Q: What does DFT (PBEsol) give for Zn3PbSe2Te2 (Amm2)?
A: The lowest optical phonon at the zone centre (negative if imaginary) is 30.66 cm⁻¹.

Q: What does r2SCAN meta-GGA give for Ca5B3O9F (Cm) (-1.5% uniaxial strain along [010])?
A: The longest distance from F to its first shell of neighbours is 2.451 Å and the mean transverse strain is 0.409 %.

Q: What does vdW-DF3-opt2 give for MoZnO4 (I41/a)?
A: The calculated smallest direct gap is 1.750 eV.
Experimentally, MoZnO4 (wolframite, P2/c) has a band gap of 3.22 eV.

Task: estimate the HSE06 hybrid DFT result for ZrTiAg (I4mm).
Answer: density of states within about 0.2 eV of the Fermi level 0.367 states/eV per atom and mean Fermi velocity 5.024 10⁵ m/s

Q: What does r2SCAN meta-GGA give for chalcopyrite AlCuTe2 (remark: without LO-TO splitting)?
A: The highest zone-center phonon frequency is 319 cm⁻¹.

Q: What does LAK give for Sc2CaSrP2O2 (Pm)?
A: The calculated band gap is 2.05 eV.

Task: estimate the SevenNet-l3i5 (machine-learned potential) result for GaY3O6 (Cmc21) (at 12 GPa).
Answer: volume 12.7 Å³ per atom

Q: What does DFT (PBEsol) give for Al3Ga2P3N2 (R3m)?
A: The lowest optical phonon at the zone centre (negative if imaginary) is 65.57 cm⁻¹.